{"formula": "YSc2N3", "sg": "P-3m1", "xc": "perturbation theory (r2SCAN)", "electronic permittivity, as AMSET was given it": 10.2}
{"formula": "Ag2InGaS4", "sg": "I-4", "xc": "perturbation theory (r2SCAN)", "electronic permittivity, as AMSET was given it": 6.4}
{"formula": "LaAgOSe", "sg": "#129", "xc": "perturbation theory (r2SCAN)", "electronic permittivity, as AMSET was given it": 6.7}
{"formula": "La6WO12", "sg": "R-3", "xc": "perturbation theory (r2SCAN)", "electronic permittivity, as AMSET was given it": 4.4}
{"formula": "Cs2P2S6", "sg": "#71", "xc": "perturbation theory (r2SCAN)", "electronic permittivity, as AMSET was given it": 3.6}
{"formula": "AgCuAl2S4", "sg": "#82", "case": "temperature: 600, bands: hse06, carriers: holes, doping: 19", "xc": "perturbation theory (r2SCAN)", "electronic permittivity, as AMSET was given it": 5.7}
{"formula": "SiS", "sg": "#36", "xc": "perturbation theory (r2SCAN)", "electronic permittivity, as AMSET was given it": 7.1}
{"formula": "ternary skutterudite Rh2Ge3S3", "sg": "R-3", "xc": "perturbation theory (r2SCAN)", "electronic permittivity, as AMSET was given it": 13.7}
{"formula": "CsPN2", "sg": "#15", "xc": "perturbation theory (r2SCAN)", "electronic permittivity, as AMSET was given it": 3.1}
{"formula": "Sc2TeS2", "sg": "#71", "xc": "perturbation theory (r2SCAN)", "electronic permittivity, as AMSET was given it": 8.9}
{"formula": "MgCN2", "sg": "#166", "case": "temperature: 900, bands: hse06, carriers: holes, doping: 19", "xc": "perturbation theory (r2SCAN)", "electronic permittivity, as AMSET was given it": 3.2}
{"formula": "SrIn2N2", "sg": "#166", "xc": "perturbation theory (r2SCAN)", "electronic permittivity, as AMSET was given it": 8.5}
{"formula": "SrGeSe2", "sg": "Pmc21", "xc": "perturbation theory (r2SCAN)", "electronic permittivity, as AMSET was given it": 9.4}
{"formula": "InTe", "sg": "P63/mmc", "case": "temperature: 300, bands: hse06, carriers: electrons, doping: 19", "xc": "perturbation theory (r2SCAN)", "electronic permittivity, as AMSET was given it": 8.3}
{"formula": "La3SbN2", "sg": "#11", "case": "temperature: 600, bands: hse06, carriers: electrons, doping: 19", "xc": "perturbation theory (r2SCAN)", "electronic permittivity, as AMSET was given it": 10.1}
{"formula": "PbS2", "sg": "P-3m1", "xc": "perturbation theory (r2SCAN)", "electronic permittivity, as AMSET was given it": 13.0}
{"formula": "zinc-blende CdS", "sg": "F-43m", "xc": "perturbation theory (r2SCAN)", "electronic permittivity, as AMSET was given it": 5.5}
{"formula": "Sc2GeI2", "sg": "R-3m", "case": "temperature: 900, bands: hse06, carriers: holes, doping: 19", "xc": "perturbation theory (r2SCAN)", "electronic permittivity, as AMSET was given it": 11.9}
{"formula": "NaCd4P3", "sg": "#166", "xc": "perturbation theory (r2SCAN)", "electronic permittivity, as AMSET was given it": 11.5}
{"formula": "Ag2ZnGeTe4", "sg": "#82", "case": "temperature: 600, bands: hse06, carriers: holes, doping: 19", "xc": "perturbation theory (r2SCAN)", "electronic permittivity, as AMSET was given it": 11.8}
{"formula": "hexagonal Y2O2S", "xc": "perturbation theory (r2SCAN)", "electronic permittivity, as AMSET was given it": 4.7}
{"formula": "AlSiP", "sg": "#160", "xc": "perturbation theory (r2SCAN)", "electronic permittivity, as AMSET was given it": 9.0}
{"formula": "Tl2TiO3", "sg": "Pnma", "xc": "perturbation theory (r2SCAN+U)", "electronic permittivity, as AMSET was given it": 5.1}
{"formula": "Sc2GeTe4", "sg": "C2/m", "xc": "perturbation theory (r2SCAN)", "electronic permittivity, as AMSET was given it": 15.2}
{"formula": "MgHg2S3", "sg": "#44", "xc": "perturbation theory (r2SCAN)", "electronic permittivity, as AMSET was given it": 6.5}
{"formula": "Bi2OSe2", "sg": "P4/nmm", "xc": "perturbation theory (r2SCAN)", "electronic permittivity, as AMSET was given it": 16.7}
{"formula": "GaCl2", "sg": "#52", "xc": "perturbation theory (r2SCAN)", "electronic permittivity, as AMSET was given it": 3.4}
{"formula": "MgSb2O4", "sg": "#135", "xc": "perturbation theory (r2SCAN)", "electronic permittivity, as AMSET was given it": 4.2}
{"formula": "BaCuScTe3", "sg": "#63", "xc": "perturbation theory (r2SCAN)", "electronic permittivity, as AMSET was given it": 9.6}
{"formula": "Ag2CdSiS4", "sg": "#121", "xc": "perturbation theory (r2SCAN)", "electronic permittivity, as AMSET was given it": 5.9}
{"formula": "LiCuAl2Te4", "sg": "#82", "xc": "perturbation theory (r2SCAN)", "electronic permittivity, as AMSET was given it": 7.1}
{"formula": "K2ThS3", "sg": "#12", "xc": "perturbation theory (r2SCAN)", "electronic permittivity, as AMSET was given it": 4.1}